DFT results

TiMoC2 (titanium molybdenum carbide) (space group P4/mmm, #123) | LDA (remark: doubtful: it includes the strain energy of another functional's geometry) | formation energy -0.52 eV/atom
intermetallic Mg2Bi (space group P6/mmm, #191) | PBE | unit-cell edge length a 5.123 angstrom | length of lattice vector c 3.461 angstrom | crystal density 5.436 g/cc | average nearest-neighbor distance 3.114 angstrom | minimum pair distance r_min around Bi sites 3.427 angstrom
Ga2 N1 P1 (space group P3m1, #156), +1.2% [0001] uniaxial strain | PET-MAD-S 1.6 (machine-learned potential) | strain energy per atom 1.698 meV per atom | tension-positive uniaxial stress 2.784 GPa
SbVSe2Te2 (space group P2/m), +1% biaxial strain in the (100) plane | PBEsol (remark: doubtful) | strain energy per atom 1.566 meV per atom
intermetallic Pd3Au3Sn2 (space group Pmm2, #25), -0.8% equibiaxial strain in (001) | r2SCAN | d_max from Pd to its first coordination shell 3.004 angstrom | out-of-plane strain ε⊥ for the (001) orientation 1.258 %
ordered Ga0.5Al0.5P (space group P-4m2, #115) | PET-OMAD-S+D3(BJ) (machine-learned potential) | c44 57.21 GPa
As1 B4 N3 (space group Pmm2, #25), lattice fixed to that of B4N3P | HSE06 (remark: doubtful: the step to a band edge, which was taken from another method's bands, may not hold here) | calculated minimum vertical band gap 1.170 eV
ordered Sn0.5Ge0.5S2, sheet | SCAN | electron affinity χ 5.55 eV
Ca2GaSb (calcium gallium antimonide) (space group Amm2, #38) | PBEsol | mean atomic volume 27.0 Å³/atom
V2HfSi (space group Fm-3m), +3% uniaxial strain along [001] | PBEsol (remark: doubtful) | crystal density 8.876 g/cc | average nearest-neighbor distance 2.657 angstrom | d_min(V–first shell) 2.657 angstrom | d_max from V to its first coordination shell 2.657 angstrom | average strain perpendicular to the loading direction -1.309 %
α-germanium(II) selenide, +2% equibiaxial strain in (100) | GW (G0W0 from PBE) | calculated band gap 1.28 eV [experiment: unstrained GeSe (orthorhombic distorted rocksalt, Pnma): band gap 1.1 eV]
Al3 As2 Sb1 (space group P3m1, #156), -1.5% [1-100] uniaxial strain | PBEsol | average strain perpendicular to the loading direction 0.382 %
KTiSe2 (potassium titanium selenide) (space group R3m, #160), -4.5% equibiaxial strain in (0001) | PBEsol | net magnetic moment μ 0.00 μB/atom
cubic CsPbBr3 (space group Pm-3m), +4.5% shear strain between [110] and [001] | WC (remark: doubtful: the result may have an error that comes from the set-up or the analysis) | average electron effective mass 0.21 m0
ScGaAlN3 (scandium gallium aluminum nitride) (space group P3m1, #156) | PBEsol | formation energy -1.15 eV/atom
Al4 S1 Se2 Te1 (space group P3m1, #156) | PBE+D3(BJ) | mean atomic volume 25.1 Å³/atom
Se3 Sn1 Te1 Zr1 (space group P21/m, #11) | PBE+D3(BJ) | formation energy -0.75 eV/atom
trilithium arsenide (space group Fm-3m, #225) | r2SCAN0 | calculated band gap 2.81 eV
scandium orthotantalate (space group P-4m2, #115), at 2.5 GPa | PBEsol | calculated minimum vertical band gap 2.917 eV
F4 Ge3 P4 Zn3 (space group Imm2, #44) | PBE (remark: doubtful) | d_max from F to its first coordination shell 2.066 angstrom
ordered Sn0.125Si0.375Ge0.5 (space group P-4m2, #115), +1.6% uniaxial deformation along [001], cell otherwise fixed | PBE (remark: doubtful: the gap is so narrow that the bands may be inverted) | average electron effective mass 0.13 m0
ordered InP0.4As0.6 (space group R3m, #160), -0.75% equibiaxial strain in (11-20) | PET-OMAD-S (machine-learned potential) | strain energy per atom 1.074 meV per atom | mean in-plane normal stress in the tension-positive convention -0.840 GPa
ordered Rb0.5Li0.5Te (space group P63/mmc, #194) | PBEsol | mean atomic volume 36.6 Å³/atom
CuZn2O3 (copper zinc oxide) (space group I-4m2, #119) | PBEsol | net magnetic moment μ 0.15 μB/atom